Computed values

reaction RuOF4(g) + 1/3 (CH3)3CNH2(g) → Ru(s) + 2/3 CF2O(g) + 1/3 HCN(g) + 1/3 CO(g) + 1/3 H2(g) + 8/3 HF(g) by rev-vdW-DF2 (remark: this method missed its lab check, putting depositions too far uphill) -> electronic reaction energy -1.76 eV, reaction free energy with each gas at 1 bar (200 °C) -3.96 eV, reaction free energy with each gas at 1 bar (300 °C) -4.38 eV, reaction free energy with each gas at 1 bar (400 °C) -4.79 eV